Simulation summary

- TaP (tantalum phosphide) (P-6m2): r2SCAN meta-GGA average volume per atom 15.8 Å³ per atom
- Sc2Fe2Si2C (C2/m): r2SCAN meta-GGA average volume per atom 13.6 Å³ per atom
- ThRu4Sb12 (Im-3): r2SCAN meta-GGA average volume per atom 23.8 Å³ per atom
- C12H16Cl2CuN4O4 (P2_1/c): r²SCAN+rVV10 average volume per atom 9.8 Å³ per atom